Computed values

We ran DFT (r2SCAN) on an O atom (bonded to 2 In and 2 Zn; 3.49 Å from the defect) at interstitial H (charge -1; as H on metal; nearest metals In at 1.8 Å, In at 2.7 Å, Zn at 2.9 Å, In at 2.9 Å and Zn at 3.5 Å) in amorphous In-Zn oxide (In:Zn = 1:1) (remark: not checked against measurements; a learned potential made the glass; the structure isn't a minimum in HSE06; usually not the lowest form at this charge; without the cell's charged background, about 0.2 eV higher per unit of positive charge; with the core hole its sign may differ) and found that its initial-state O 1s core-level binding energy shift relative to the O average in the defect-free film is -0.08 eV and its initial-state chemical shift of the O 1s XPS binding energy from the same atom's defect-free value is -0.16 eV.
We ran optB88-vdW//rev-vdW-DF2 on the reaction Si3H8(a) + Br(a) → SiH3SiH2SiH2(a) + HBr(a) on Si-terminated (112) tetragonal WSi2 precovered to 6.4 Br per nm² (slab area 1.24 × 10⁻¹⁴ cm² per cell) (remark: not checked against measurements; the surface itself rearranges; the layer rearranges into a higher form than its reference, and a lower one may exist; the layer rearranges into a lower form than its reference; the layer has a lower arrangement that the search missed) and found that its reaction energy relative to isolated adsorbed species, without coadsorbate interactions is 1.55 eV.